Simulation summary

Mg3Zn2O5 (Immm), (010) surface, 8.6 Å film; HSE06@PBE; electron affinity: 2.53 eV
Cd5S3Se2 (R3m), (11-20) surface, 8.5 Å film; DFT (PBE); electron affinity: 4.37 eV
orthorhombic FTl (Pbcm, no. 57), 2D sheet, 2L; HSE06@PBE; electron affinity: 2.32 eV
AlAs3GaIn (Imm2, no. 44), (100) surface, 6.2 Å thick film; PBEsol+D3; electron affinity: 4.89 eV
vacancy-ordered double perovskite Cs2TeCl6 (Fm-3m), (111) surface, 6.0 Å film; PBEsol+D3; electron affinity: 3.46 eV
HfS4Sn (C2/m, no. 12), 2D sheet, 1 monolayer; DFT (PBEsol); electron affinity: 6.44 eV
GeO6Te2 (P21/c, no. 14), (010) surface, 6.9 Å thick film; HSE06@PBE; electron affinity: 3.68 eV
Bi4Sb2Te9, sheet; DFT (PBEsol); electron affinity: 4.41 eV